Computed values

CoSi(301) slab in No. 198, outer planes as cut: Si/Si/Si2/Co at depths of 0.0/0.1/0.3/0.6 Å
functional: RPBE//rev-vdW-DF2
remark: not checked against measurements
WF: 4.61 eV
experiment: CoSi (P213): work function 4.87 eV (polycrystal)

anatase (TiO2), H_i defect, most stable configuration of each charge state
functional: DFT-r2SCAN
remark: not checked against measurements
Ω_rel for q = +1 with EF at the valence-band maximum: 2.8 Å3
V_rel (q = +1, EF = CBM): 2.3 Å3
dE_f/dε_∥ ((001) biaxial strain, tension positive, charge state +1, EF = E_VBM): -24 meV/%
strain derivative of the defect formation energy for uniaxial stress along [100] (tensile strain positive), charge state +1, EF at the VBM, minimum over defect orientations: -23 meV/%
max ∂E_form/∂ε for [100] uniaxial stress, tension positive, maximum taken over orientations, charge state q = +1, εF = VBM: 3 meV/%